Computed values

Crystal	Space group	Case	Functional	Remark	Result
MnAlF5	Cmcm, orthorhombic	Cu_{Mn} defect, 1 of 6 replaced	r2SCAN meta-GGA	doubtful: the moment doesn't fit the electron count, so bands are partly filled on this k-mesh	total spin magnetic moment of the cell 25.86 μB; largest local magnetic moment (spin contribution) 4.360 μB
MgAg2GeS4(100) slab	I-4, tetragonal	5.6-Å-thick slab	DFT-LDA	-	electron affinity χ 4.3 eV
Ga4SeS3	C2/m	sheet, 2 layers	PBEsol+D3(BJ)	-	ionization energy 5.8 eV
Au5Al	P-62m, hexagonal	-	DFT (PBEsol)	-	enthalpy of formation -0.2 eV atom⁻¹
V2MoFe	Fm-3m	(110) surface, 8.3 Å film	r2SCAN meta-GGA	-	electronic density of states near the Fermi level (within about 0.2 eV) 0.855 states/eV per atom
15R-zinc monosulfide	-	Ag_{Zn} defect (site 4 of 5), 1 of 15 replaced	r2SCAN+rVV10	-	substitution energy 2.7 eV
NiFe(101) slab	I41/amd, tetragonal	12.5-Å-thick slab	rev-vdW-DF2	-	work function φ 4.8 eV
HfZr5N6	P-6m2, hexagonal	Mo_{Zr} defect (site 1 of 3), 1 of 20 replaced	r2SCAN meta-GGA	-	substitution energy 3.2 eV
VWGe4(110) slab	P4/mmm, tetragonal	6.9-Å-thick slab	r2SCAN meta-GGA	-	nearest-neighbor distance averaged over all atoms 2.605 angstrom; slab thickness d between the centres of the outermost atoms 4.905 angstrom; separation of the closest pair of atoms 2.543 angstrom
Zn5S2Te3	I-4m2, tetragonal	-	DFT (PBEsol)	-	wavenumber of the lowest-lying optical phonon at the Brillouin zone centre (negative if imaginary) 43.61 cm⁻¹
Hf6FeSe2	P31m, trigonal	-	r2SCAN+SOC	-	electronic density of states near the Fermi level (within about 0.4 eV) 0.606 states/eV per atom
InGa5P4As2	C222, orthorhombic	Si_{Ga} defect (site 1 of 3), 1 of 10 replaced	TM	doubtful: it includes the strain energy of another functional's geometry	substitution energy 1.3 eV
Be3CdZn2Te6	P3m1	Br substituting for Te (site 2 of 6), 1 in 24	WC	doubtful	total spin magnetic moment of the cell 0.484 μB; largest local magnetic moment (spin contribution) 0.026 μB
CsCuCdSe2	C2/m	neutral Cd vacancy, 30-atom cell	DD-r2SCANH	-	calculated largest energy gap near the Fermi level 2.333 eV; calculated energy gap between occupied and unoccupied states 2.333 eV
Ga5AlP5Sb	Pmm2, orthorhombic	Te_{P} defect (site 2 of 5), 1 of 20 replaced	DFT-LDA	-	calculated largest energy gap near the Fermi level 0.550 eV; calculated energy gap between occupied and unoccupied states 0.000 eV
Cs5H4Br(110) slab	C2/m, monoclinic	13.0-Å-thick slab	HSE06 hybrid DFT	-	surface energy σ 0.2 J/m2
Ba2Ir3O8(110) slab	C2/m, monoclinic	11.1-Å-thick slab	MACE-MPA-0 (machine-learned potential)	-	surface energy σ 0.7 J/m2
Nb3Ru(100) slab	Immm, orthorhombic	9.6-Å-thick slab	optB88-vdW	-	electronic density of states near the Fermi level (within about 0.2 eV) 1.031 states/eV per atom
CaHgO2	P63/mmc	-	r2SCAN meta-GGA	-	m_h* (harmonic average over directions) 1.223 m0
TiNb5C3	R3, rhombohedral	V_{C}^{×} defect, 36-atom supercell, elemental reference states	r2SCAN+D3(BJ)+SOC	doubtful: it includes the strain energy of another functional's geometry	formation energy 3.0 eV
tetragonal bismuth(III) oxychloride	P4/nmm, tetragonal	2D sheet, 1-layer slab	r2SCAN+D3(BJ)	-	nearest-neighbor distance averaged over all atoms 2.560 angstrom; thickness between the outermost atoms 5.330 angstrom; unit-cell edge length a 3.855 angstrom
Ti2FeIn	-	slab cut parallel to the (110) plane, ca. 8 Å thick, in the ordered crystal's own setting, outermost In sites occupied by Al	DFT-LDA	-	work function φ 4.5 eV
MgHg2ZnTe4	R3m	Bi substituting for Te (next to 3 Hg and 1 Zn), 1 in 16	HSE06 hybrid DFT	-	calculated largest energy gap near the Fermi level 0.270 eV; calculated energy gap between occupied and unoccupied states 0.000 eV
W3MoSe5Te3	P1, triclinic	-	HSE06 hybrid DFT	-	calculated largest energy gap near the Fermi level 1.362 eV; calculated energy gap between occupied and unoccupied states 1.362 eV